DFT results

CH2C(C)CH2 adsorbed on the Al-terminated Al3Ta(110) surface / RPBE//rev-vdW-DF2 (remark: the same calculation in rev-vdW-DF2 missed its lab check) / formation energy ΔE_f with respect to gaseous CH4 and H2: 5.75 eV
CH3NC(CH3)NCH adsorbed on the Al/Co-terminated CoAl(110) surface / RPBE//rev-vdW-DF2 (remark: the same calculation in rev-vdW-DF2 missed its lab check) / E_form (ref. CH4(g), NH3(g), H2(g)): 5.49 eV
N_O in amorphous In-Ga-Zn-O (In:Ga:Zn = 2:1:1), at an O site originally bonded to Ga at 1.79 Å, Zn at 1.93 Å, In at 2.08 Å, Fermi level at the conduction band minimum, against ½N2 and ½O2 / DD-PBE0 (remark: a learned potential made the glass; not checked against measurements, and a related check on crystals missed; a single hole may be bound too weakly; one site in one model) / E^f (q = 0): 4.67 eV
CHCCH adsorbed on Cu(111) / r²SCAN+rVV10//rev-vdW-DF2 (remark: the same calculation in rev-vdW-DF2 missed its lab check) / formation energy ΔE_f with respect to gaseous CH4 and H2: 5.35 eV
fluorine substituting for oxygen in amorphous InGaZnO4, at an O site originally bonded to Ga at 1.92 Å, Zn at 1.94 Å, Zn at 1.99 Å, Zn at 2.06 Å, Fermi level at the conduction band minimum, against ½F2 and ½O2 / r2SCAN meta-GGA (remark: a learned potential made the glass; not checked against measurements; one site in one model) / E^f (q = +1): -0.49 eV
Me-amd adsorbed on Al/Ni-terminated NiAl(110) precovered with 12.8 Al per nm², 0.94 nm² cell, Me-amd: N,N'-dimethylacetamidinate / r²SCAN+rVV10//rev-vdW-DF2 (remark: the same calculation in rev-vdW-DF2 missed its lab check on clean surfaces) / E_form (ref. CH4(g), NH3(g), H2(g)): 3.33 eV / change in adsorption energy relative to the clean surface (positive = weaker binding): -0.38 eV
WHOCl3_ads on tungsten (110) / RPBE//rev-vdW-DF2 (remark: the same calculation in rev-vdW-DF2 missed its lab check; some starts fell apart, so it may be short-lived) / formation energy relative to W(s), HCl(g), H2O(g) and H2(g): -3.58 eV
cyclo[CH(SiI2)CHCHCHCH] adsorbate on Ni-terminated Ni2Si(100) in the δ phase (setting with b < a < c) / rev-vdW-DF2 (remark: this method missed its lab check) / formation energy relative to HI(g), SiH4(g), CH4(g) and H2(g): 0.73 eV
substitutional Si on the C site near the SiO2/4H-SiC(11-20) interface, 6.8 Å into the 4H-SiC from interface 2, at a site bonded to 4 Si, Fermi level at the VBM of 4H-SiC, against Si and graphite / r2SCAN meta-GGA (remark: one site in one model; not checked against measurements) / defect formation energy E_f for q = +1: 4.20 eV / defect formation energy E_f for q = 0: 4.23 eV
interstitial F in amorphous In-Ga-Zn oxide (In:Ga:Zn = 3:2:1), at a site where it rests at charge -1 as a fluoride ion, with F bonded to Zn at 2.07 Å, Ga at 2.16 Å, In at 2.33 Å, Fermi level at the conduction band minimum, against ½F2 / DD-PBE0 (remark: a learned potential made the glass; not checked against measurements; one site in one model) / E^f (q = -1): -3.38 eV
CH3C adsorbed on Al-terminated RuAl(100) / r²SCAN+rVV10//rev-vdW-DF2 (remark: the same calculation in rev-vdW-DF2 missed its lab check) / formation energy ΔE_f with respect to gaseous CH4 and H2: 3.10 eV
CHC_ads on molybdenum (111) / optB88-vdW//rev-vdW-DF2 (remark: the same calculation in rev-vdW-DF2 missed its lab check) / formation energy ΔE_f with respect to gaseous CH4 and H2: 1.42 eV